First-principles data

Within r2SCAN, TaPdPtCu (I-4m2, tetragonal) is found to have a ρλ along the worst axis of 34.1 ×10⁻¹⁶ Ω m².
MnPt3 (P63/mmc) was studied in r2SCAN, where its ρλ along the worst axis equals 9.32 ×10⁻¹⁶ Ω m² and its degree of transport spin polarisation equals 23 %.